Computed values

Compound & Space group & System & lab value & Functional & Remark & Work function [eV] \\
\hline
B20 nickel monosilicide & P2$_1$3 & (001)-oriented surface, 4.5 Å film & NiSi (Pnma): work function 4.82 eV & LDA & - & 4.85 \\
Ta2PdS6 & C2/m & sheet, 1 layer & - & PBE+D3(BJ) & - & 5.48 \\
In$_4$GaBi$_5$ & I$\bar{4}$m2 & (100)-oriented surface, 7.2 Å film & - & PBE & - & 4.14 \\
Ni & Fm-3m & (110) surface, 7.3 Å film & work function 5.04 eV (fcc, single crystal, (110) face, photoemission) & PBEsol & - & 4.58 \\
BaMn$_2$P$_2$ & I4/mmm & (101)-oriented surface, 10.9 Å film & - & PBE & - & 3.83 \\
TiNiCu & I4mm & (110)-oriented surface, 10.8 Å film & - & LDA & - & 4.83 \\
Cs$_4$NF & C2/m & (010)-oriented surface, 9.0 Å film & - & WC & doubtful: the pseudopotential, basis or grid may have caused an error & 0.44 \\
ScInN$_2$ & P4/mmm & (110)-oriented surface, 6.8 Å film & - & PBE & - & 3.90 \\
Ru$_2$GeSi & P2$_1$ & (001)-oriented surface, 4.8 Å film & - & rSCAN & - & 4.83 \\
alpha-ThSi2-type lanthanum disilicide & - & (100)-oriented surface, 4.3 Å film & - & PBEsol & - & 3.01 \\
NiPt & P$\bar{6}$m2 & (11$\bar{2}$0)-oriented surface, 6.7 Å film & - & vdW-DF-cx & - & 4.88 \\
TaWMo & - & (010) film, about 14 Å thick (on the ordered crystal's own axes), with Re for the outermost Mo & - & AM05 & - & 4.46 \\
HfTa$_2$Si$_6$ & C222 & (001)-oriented surface, 19.9 Å film & - & PBEsol & - & 4.23 \\
MoGeSi & I4mm & (110)-oriented surface, 9.3 Å film & - & PBE & - & 4.25 \\
Sr$_2$LaTaAs$_4$ & C2/m & (100)-oriented surface, 21.4 Å film & - & PBE & - & 1.79 \\
PtNiCuAl$_2$ & P3m1 & (11$\bar{2}$0)-oriented surface, 4.1 Å film & - & PBE & - & 4.43 \\
AgCu$_2$Sn & P2$_1$/m & (010)-oriented surface, 8.7 Å film & - & PBE+D3(BJ) & - & 4.52 \\
PtGe2 & - & (100) film, about 12 Å thick, with Al for the outermost Ge & - & LDA & - & 4.47 \\
SnCu & - & thin (10$\bar{1}$0)-oriented layer, about 11 Å thick, with Pd for the outermost Sn & - & LDA & - & 4.41 \\
molybdenum ditelluride & - & ultrathin sheet & - & PBEsol & - & 4.51 \\
Li2AgP & P63/mmc & (0001) surface, 15.2 Å film & - & PBEsol & - & 2.00 \\
GeSiC$_2$ & R3m & (11$\bar{2}$0)-oriented surface, 9.5 Å film & - & PBE & - & 4.66 \\
FeSi-type ruthenium monosilicide & - & (001)-oriented surface, 21.3 Å film & - & r2SCAN+D3(BJ)-ATM & - & 4.65 \\
niobium phosphide & I4$_1$md & (110)-oriented surface, 4.7 Å film & - & PBE & - & 4.67 \\
As1 Br1 Zn2 & R3m, #160 & two-dimensional crystal, 3 layers & - & optB88-vdW & doubtful & 4.00 \\
PbSn & R$\bar{3}$m & (11$\bar{2}$0)-oriented surface, 10.2 Å film & - & PBE & - & 3.76 \\
ZrSeTe & P$\bar{3}$m1 & ultrathin sheet, 3 layers & - & PBE+D3(BJ) & doubtful & 4.89 \\
RhSn & P2$_1$3 & (001)-oriented surface, 5.1 Å film & - & LDA & - & 4.67 \\
NiZn & - & thin (110)-oriented layer, about 12 Å thick & - & PBE & - & 4.48 \\
Al$_3$Ag & Pm$\bar{3}$m & (111)-oriented surface, 14.1 Å film & - & RPBE+D3 & - & 3.98 \\
Hg$_6$SeTe$_5$ & Cm & (010)-oriented surface, 20.5 Å film & - & PBEsol & - & 4.85 \\
4H(b)-tantalum diselenide & - & ultrathin sheet, 2 layers & - & PBE+D3(BJ) & doubtful & 5.39 \\